| Compound | Symmetry | System | Method | Remark | Result |
|---|---|---|---|---|---|
| calcium tin sulfide (CaSnS$_{2}$) | No. 166 | - | PBEsol | - | relative energy vs. P4/mmm ordering 48.13 meV atom⁻¹ |
| AgCu$_{3}$ intermetallic | No. 59 | - | EAM (force field) | - | lowest Γ-point phonon frequency excluding acoustic modes (imaginary reported as negative) 58.17 cm^-1 |
| manganese iron cobalt germanide (MnFe$_{5}$CoGe) | No. 10 | - | HSE06 | - | magnetic moment 2.48 Bohr magnetons per atom |
| TaBi$_{2}$SbO$_{8}$ | No. 13 | - | HSE06 | - | calculated energy gap 3.73 eV |
| RuCo$_{4}$Ni intermetallic | No. 38 | - | MVS | - | electronic DOS in a window of about ±0.2 eV centered on the Fermi energy 0.897 states/eV per atom; spin polarization near the Fermi level -45.62 %; maximum site-projected spin moment 1.925 Bohr magnetons |
| Fe6AlGe2 | P-62m | - | r²SCAN | doubtful | volume per atom 12.6 A^3/atom |
| H8As2ClF | F-43m | - | PBEsol | doubtful | direction-averaged hole mass m$_{h}$ (harmonic mean) 0.993 mₑ |
| Tl$_{2}$SbBi | No. 216 | - | PET-OMat-S (machine-learned potential) | - | formation enthalpy 0.17 eV atom⁻¹ |
| PbHgMg$_{4}$Se$_{4}$Te$_{2}$ | No. 8 | - | r²SCAN | - | electron effective mass m* 0.26 mₑ |
| Fe6AlGe | P-6m2 | spins ferromagnetic | LDA (VWN) | - | electronic DOS in a window of about ±0.2 eV centered on the Fermi energy 0.951 states/eV per atom; spin polarization near the Fermi level -3.52 %; maximum site-projected spin moment 1.997 Bohr magnetons |
| monoclinic WZnO$_{4}$ | - | +2% strain applied along the [001] axis | HSE06 | - | calculated energy gap 4.46 eV |
| Y$_{6}$Fe$_{4}$AgAu intermetallic | No. 139 | - | r²SCAN | doubtful: it relaxed to a cell whose proportions differ from the given one's by over 8% | formation enthalpy -0.06 eV atom⁻¹ |